Computed values

Calculations on gaseous POF (name: fluorooxophosphorus) with G0W0@ωB97X-D3(BJ)//ωB97X-D3(BJ) (remark: not checked against measurements) yield an IE of occupied level 5, numbered from the top with degenerate levels merged of 20.8 eV, an IE of occupied level 6, numbered from the top with degenerate levels merged of 31.9 eV and an IE of occupied level 7, numbered from the top with degenerate levels merged of 38.7 eV.